We ran PBEsol on B diffusing along the (20-21)[1-210] STGB of hcp Ru (remark: the same calculation in r2SCAN missed its lab check) and found that its B interstitial migration barrier along [1-210] is 1.01 eV and its B interstitial migration barrier along [10-1-4] is 3.49 eV.
When B atom migration along the coincidence-matched Cu(111)/TiN(111) heterointerface with Ti-terminated TiN (commensurate 4:3 interface supercell, rotated 30°, TiN strained -2.4%/-2.4%) is calculated with PBEsol (remark: the same calculation in r2SCAN missed its lab check; an idealized interface), the B interstitial migration barrier along [-101] is 0.75 eV and the B interstitial migration barrier along [1-21] is 0.75 eV.